compound; case; functional; remark; result
hydroxylated α-Al2O3(0001) slab carrying 15.3 bridging OH groups per square nanometer of surface; "Br atom (bonded to Hf; accepting 2 H bonds from O; one of 4 alike) of intact adsorbed HfBr4, adsorbate coverage of 0.73 per nm²"; r2SCAN+rVV10; -; "Br–Hf bond length 2.64 Å; min. accepted H-bond length (H···A, donor O) 2.45 Å; height along the surface normal, measured from the adsorbate-free slab's topmost heavy atom 2.8 Å"
amorphous Si3N4 with 4.3 NH2 and 4.3 NH per nm²; "Br atom (in Br3Hf; bonded to Hf; accepting an H bond from N; one of 2 alike) of reacted HfBr4 (split into Br3Hf (on N) and Br (on Si)), coverage 0.86 per nm²"; r2SCAN+rVV10; "one small patch, and a learned potential made the glass; the surface is metastable, as it has a lower form; other products may be lower"; "Br–Hf bond length 2.51 Å; length of the hydrogen bond accepted from nitrogen, measured between H and the acceptor 2.53 Å; height along the surface normal, measured from the adsorbate-free slab's topmost heavy atom 1.4 Å"
amorphous HfO2 with 6.7 OH per nm²; Br atom (bonded to Hf, and to Hf of the surface) of intact adsorbed HfBr4, coverage 0.84 per nm²; r2SCAN+rVV10; one small patch, and a learned potential made the glass; "Br–Hf bond length 2.66 Å; Br(adsorbate)-Hf(surface) bond distance 2.97 Å; height along the surface normal, measured from the adsorbate-free slab's topmost heavy atom -0.4 Å"